Computed values

Q: What does DFT-r2SCAN give for neutral V_O (site 1 of 2) in Rb3TaO8 (I-42m, tetragonal) (supercell size: 24 atoms)?
A: The average outward movement of the atoms coordinating the defect site is -0.803 Å and the largest displacement magnitude among host-lattice atoms is 0.803 Å.

Q: What does DFT-PBEsol give for neutral V_O (site 1 of 6) in TaNbO5 (P2/m, monoclinic) (supercell size: 28 atoms)?
A: The average outward movement of the atoms coordinating the defect site is 0.074 Å and the largest displacement magnitude among host-lattice atoms is 0.404 Å.

Task: estimate the DFT-PBE result for neutral V_As in Ga4As3P (P-43m, cubic) (supercell size: 32 atoms).
Answer: average outward movement of the atoms coordinating the defect site -0.231 Å and largest displacement magnitude among host-lattice atoms 0.246 Å

Q: What does DFT-PBEsol give for neutral V_As (8-fold site) in RbZn4As3 (P4/mmm, tetragonal) (supercell size: 32 atoms)?
A: The average outward movement of the atoms coordinating the defect site is -0.251 Å and the largest displacement magnitude among host-lattice atoms is 0.270 Å.

Q: What does PBE+D3(BJ) give for neutral V_Te (site 4 of 4) in BiSb3S2Te4 (Cm, monoclinic) (supercell size: 30 atoms)?
A: The average outward movement of the atoms coordinating the defect site is -0.176 Å and the largest displacement magnitude among host-lattice atoms is 0.413 Å.

Q: What does DFT-PBE give for neutral V_Si (site 2 of 8) in GeSi2 (Cm, monoclinic) (supercell size: 36 atoms)?
A: The average outward movement of the atoms coordinating the defect site is -0.171 Å and the largest displacement magnitude among host-lattice atoms is 0.570 Å.

Q: What does PBE+D3(BJ) give for neutral V_Te in zirconium ditelluride (P-3m1, trigonal) (supercell size: 27 atoms)?
A: The average outward movement of the atoms coordinating the defect site is 0.263 Å and the largest displacement magnitude among host-lattice atoms is 0.267 Å.

Q: What does rev-vdW-DF2 give for a neutral W-on-Se antisite in WSSe (P-6m2) (24-atom cell)?
A: The average outward movement of the atoms coordinating the defect site is -0.091 Å and the largest displacement magnitude among host-lattice atoms is 0.091 Å.

Task: estimate the DFT-PBEsol result for a neutral As vacancy (site 3 of 3) in In5As3Sb2 (Cm) (30-atom cell).
Answer: average outward movement of the atoms coordinating the defect site -0.382 Å and largest displacement magnitude among host-lattice atoms 1.140 Å

Task: estimate the DFT-PBEsol result for neutral V_Ce in Ce2ZrS6 (P-3m1, trigonal) (supercell size: 36 atoms).
Answer: average outward movement of the atoms coordinating the defect site 0.106 Å and largest displacement magnitude among host-lattice atoms 0.433 Å

Task: estimate the rev-vdW-DF2 result for neutral Se_S (next to 2 Pd and 1 S) in PtPdSe2S2 (P-1, triclinic) (supercell size: 24 atoms).
Answer: average outward movement of the atoms coordinating the defect site 0.052 Å and largest displacement magnitude among host-lattice atoms 0.091 Å

Task: estimate the DFT-PBE result for neutral V_Hf in HfZrTi2N4 (R-3m, rhombohedral) (supercell size: 32 atoms).
Answer: average outward movement of the atoms coordinating the defect site 0.080 Å and largest displacement magnitude among host-lattice atoms 0.098 Å

Q: What does DFT-PBEsol give for neutral V_Al in ScAlB2N4 (Pm, monoclinic) (supercell size: 32 atoms)?
A: The average outward movement of the atoms coordinating the defect site is 0.234 Å and the largest displacement magnitude among host-lattice atoms is 0.414 Å.

Task: estimate the DFT-PBEsol result for neutral V_Sb (site 2 of 6) in GaAlSb2 (P3m1, trigonal) (supercell size: 36 atoms).
Answer: average outward movement of the atoms coordinating the defect site -0.572 Å and largest displacement magnitude among host-lattice atoms 0.959 Å

Task: estimate the PBE+D3(BJ) result for a neutral Sb vacancy (5-fold site) in Sb2S3 (C2/m) (30-atom cell).
Answer: average outward movement of the atoms coordinating the defect site 0.067 Å and largest displacement magnitude among host-lattice atoms 0.893 Å

Q: What does DFT-r2SCAN give for a neutral Si vacancy (site 1 of 2) in Ge2Si (P3m1) (24-atom cell)?
A: The average outward movement of the atoms coordinating the defect site is -0.103 Å and the largest displacement magnitude among host-lattice atoms is 0.466 Å.

Task: estimate the rev-vdW-DF2 result for a neutral S-on-Se antisite in NbWS2Se2 (P-6m2) (24-atom cell).
Answer: average outward movement of the atoms coordinating the defect site -0.026 Å and largest displacement magnitude among host-lattice atoms 0.026 Å

Q: What does DFT-PBEsol give for neutral V_N in rock-salt zirconium nitride (Fm-3m, cubic) (supercell size: 54 atoms)?
A: The average outward movement of the atoms coordinating the defect site is 0.060 Å and the largest displacement magnitude among host-lattice atoms is 0.060 Å.

Task: estimate the DFT (LDA) result for neutral V_As (site 3 of 3) in In6PAs5 (C222, orthorhombic) (supercell size: 24 atoms).
Answer: average outward movement of the atoms coordinating the defect site -0.308 Å and largest displacement magnitude among host-lattice atoms 0.467 Å

Q: What does DFT-PBE give for neutral V_N (site 2 of 3) in ZrTi7N4 (Amm2, orthorhombic) (supercell size: 24 atoms)?
A: The average outward movement of the atoms coordinating the defect site is 0.033 Å and the largest displacement magnitude among host-lattice atoms is 0.099 Å.

Q: What does DFT-PBE give for neutral V_Te (site 2 of 2) in Cd2SeTe (R3m, rhombohedral) (supercell size: 32 atoms)?
A: The average outward movement of the atoms coordinating the defect site is -0.123 Å and the largest displacement magnitude among host-lattice atoms is 1.240 Å.

Q: What does DFT-r2SCAN give for neutral V_Li in BaLi2GeS4 (I-42m, tetragonal) (supercell size: 32 atoms)?
A: The average outward movement of the atoms coordinating the defect site is 0.084 Å and the largest displacement magnitude among host-lattice atoms is 0.091 Å.

Task: estimate the DFT-PBE result for neutral V_Al in RhCuAl2 (P4/mmm, tetragonal) (supercell size: 32 atoms).
Answer: average outward movement of the atoms coordinating the defect site -0.050 Å and largest displacement magnitude among host-lattice atoms 0.163 Å

Task: estimate the DFT-PBE result for neutral V_N (site 5 of 6) in InGaAl4N6 (Cm, monoclinic) (supercell size: 36 atoms).
Answer: average outward movement of the atoms coordinating the defect site -0.066 Å and largest displacement magnitude among host-lattice atoms 0.271 Å

Q: What does DFT-PBE give for neutral Sc_In in Sc3In2N5 (C2/m, monoclinic) (supercell size: 30 atoms)?
A: The average outward movement of the atoms coordinating the defect site is -0.053 Å and the largest displacement magnitude among host-lattice atoms is 0.088 Å.

Q: What does DFT-r2SCAN give for neutral V_Sc in ScGaN2 (P3m1, trigonal) (supercell size: 36 atoms)?
A: The average outward movement of the atoms coordinating the defect site is 0.053 Å and the largest displacement magnitude among host-lattice atoms is 0.230 Å.

Task: estimate the DFT-PBE result for a neutral Si-on-Fe antisite in La2FeCoSi2 (P-4m2) (24-atom cell).
Answer: average outward movement of the atoms coordinating the defect site 0.115 Å and largest displacement magnitude among host-lattice atoms 0.123 Å

Q: What does DFT-PBE give for neutral V_Se in ZnHgSeTe (Pmm2, orthorhombic) (in-plane biaxial strain of +0.5%, (100)-oriented ({100} in the tetragonal setting), supercell size 32 atoms)?
A: The average outward movement of the atoms coordinating the defect site is -0.040 Å and the largest displacement magnitude among host-lattice atoms is 0.843 Å.

Q: What does PBE+D3(BJ) give for neutral Cr_W in WCrS2Se2 (P3m1, trigonal) (supercell size: 24 atoms)?
A: The average outward movement of the atoms coordinating the defect site is -0.077 Å and the largest displacement magnitude among host-lattice atoms is 0.086 Å.

Task: estimate the DFT-PBEsol result for a neutral Se vacancy (site 4 of 4) in ZrVSe4 (Pc) (24-atom cell).
Answer: average outward movement of the atoms coordinating the defect site 0.200 Å and largest displacement magnitude among host-lattice atoms 0.292 Å

Task: estimate the DFT-PBEsol result for a neutral O vacancy in KPd2O3 (R-3m) (24-atom cell).
Answer: average outward movement of the atoms coordinating the defect site -0.081 Å and largest displacement magnitude among host-lattice atoms 0.158 Å

Q: What does DFT-PBEsol give for neutral V_Ge (next to 4 Si) in SnSi4Ge5 (I-4, tetragonal) (supercell size: 40 atoms)?
A: The average outward movement of the atoms coordinating the defect site is -0.474 Å and the largest displacement magnitude among host-lattice atoms is 0.496 Å.